First-principles data

Calculations on C2H10N2O5 (P21212) (+2.4% biaxial strain in the (100) plane) with rVV10 yield a directionally averaged hole effective mass (harmonic mean) of 4.395 mₑ, an E(ε) − E(0) of 1.602 meV per atom and a mean biaxial stress (tension positive) of 1.296 GPa.